DFT results

Crystal, Space group, System, Method, Remark, Result
In2TeS4, I4/m, -, r2SCAN, -, theoretical Eg^dir 2.07 eV
Ba2IrO5, Pnma, temperature: 600, r2SCAN, without scattering by spins, "κL along the highest-κ direction at 600 K (r2SCAN, BTE) 1.43 W/m-K; Tr(κL)/3 of the isotopically pure material at 600 K (BTE, r2SCAN functional) 0.99 W/m-K; BTE-calculated LTC along the a axis at 600 K using r2SCAN 0.82 W/m-K; lattice thermal cond. κ_latt ∥ b (T = 600 K, r2SCAN, Boltzmann eq.) 1.43 W/m-K; c-axis phonon thermal conductivity κph at T = 600 K (Boltzmann transport equation, r²SCAN meta-GGA) 0.71 W/m-K"